| Crystal | System | Theory | Remark | ω<sub>harm</sub> [cm-1] |
|---|---|---|---|---|
| amorphous SiO2 with 4.1 OH per nm² | band of the Si-O stretch of OH bonded to Hf and Si (one mode per cell) at the reacting site after the step O-H* + HfCl4 → O-HfCl3* + HCl, 1.5 nm² cell | r2SCAN+rVV10 | such values missed their lab check in r2SCAN+rVV10; one small patch, and a learned potential made the glass; the product may have lower forms | 847 |